SiO2 (space group P21/c) (+1.5% biaxial strain in the (100) plane, other dimensions held) was studied in MACE-MPA-0 (machine-learned potential), where its elastic strain energy equals 1.436 meV/atom and its ⟨σ_∥⟩ (tension positive) equals 0.966 GPa.

cubic AlSb (uniaxial strain ∥ [111]: -1%) was studied in LDA, where its elastic strain energy equals 0.845 meV/atom and its uniaxial stress (tension positive) equals -0.950 GPa.

Within r²SCAN+D3(BJ), NaMg2AlS4 (space group I-42m) (+1.2% biaxial strain in the (100) plane) is found to have an elastic strain energy of 1.298 meV/atom and a ⟨σ_∥⟩ (tension positive) of 0.769 GPa.

Within PBEsol, Bi2Ti4O11 (space group C2/m) (+2% biaxial strain in the (001) plane, other dimensions held) is found to have an elastic strain energy of 10.50 meV/atom and a ⟨σ_∥⟩ (tension positive) of 6.609 GPa.